We ran PBE0-D3(BJ) on the gas-phase reaction MgMe2 + NH3 → MgMe(NH2) + CH4 (remark: not checked against measurements) and found that its ΔrH(298 K) is -71.0 kJ/mol and its entropy change of the reaction at 298 K and 1 bar is -4 J/(mol K).
We ran HSE06 on r2SCAN geometries on an O atom (neighbours Zn at 2.04 Å (which has 4 O), In at 2.06 Å (4 O), In at 2.13 Å (4 O); 1.87 Å from the defect) at an O vacancy (charge +2; the missing O was bonded to 4 In; nearest metals In at 2.1 Å, In at 2.2 Å, In at 2.4 Å, In at 2.8 Å and Zn at 3.0 Å) in amorphous In-Zn-O with In:Zn = 1:2 (remark: such values missed their lab check; a learned potential made the glass; includes a lasting rearrangement of the glass) and found that its ¹⁷O quadrupole coupling constant (C_Q) is 3.27 MHz and its quadrupole asymmetry parameter η is 0.65.